P63/mmc Re (0001)/P41212 SiO2 (101) interface by r2SCAN+rVV10 with HSE06 band edges (remark: this method failed a lab check: a barrier's change between two metals on one substrate) -> n-SBH 2.90 eV, p-SBH 4.66 eV
Cu (111) on a Sc2Si2O7 (110) (thortveitite type) substrate by r2SCAN+rVV10 with HSE06 band edges -> n-SBH 1.99 eV
Ta3Au contact on H-terminated diamond (110) by r2SCAN with HSE06 band edges (remark: this method failed its lab check) -> n-SBH 4.86 eV, p-SBH 0.44 eV
P63/mmc Pm (0001)/Fm-3m MgS (100) interface by r2SCAN+rVV10 with HSE06 band edges (remark: this method failed a lab check: a barrier's change between two metals on one substrate; 4f levels left out) -> n-SBH 0.33 eV, p-SBH 3.50 eV
Cr3Ga contact on AlGaAs2 (001) by r2SCAN with HSE06 band edges (remark: this method failed its lab check) -> n-SBH 0.96 eV, p-SBH 0.78 eV
MgIr2 contact on AlN (10-10) by r2SCAN with HSE06 band edges (remark: this method failed its lab check) -> n-SBH 3.17 eV, p-SBH 2.44 eV
La2Ni3 on ZnTe(110) by r2SCAN with HSE06 band edges (remark: this method failed its lab check) -> n-SBH 0.67 eV, p-SBH 1.29 eV
ErAs contact on Ge (100) by r2SCAN with HSE06 band edges (remark: this method failed its lab check; 4f levels left out) -> n-SBH -0.06 eV, p-SBH 0.71 eV
Ni3Si contact on 4H-SiC (0001) by r2SCAN with HSE06 band edges (remark: this method failed its lab check) -> n-SBH 1.79 eV, p-SBH 1.35 eV
RhTe2 contact on β-Ga2O3 (100) by r2SCAN with HSE06 band edges (remark: this method failed its lab check) -> n-SBH 1.54 eV, p-SBH 2.65 eV
α-FeSi2 on Si(001), with segregated Sb by r2SCAN with HSE06 band edges (remark: this method failed its lab check) -> n-SBH 0.68 eV, p-SBH 0.44 eV
Im-3m Cr (100)/Cmce KO (010) interface by r2SCAN+rVV10 with HSE06 band edges (remark: this method failed a lab check: a barrier's change between two metals on one substrate) -> n-SBH 1.44 eV, p-SBH 2.79 eV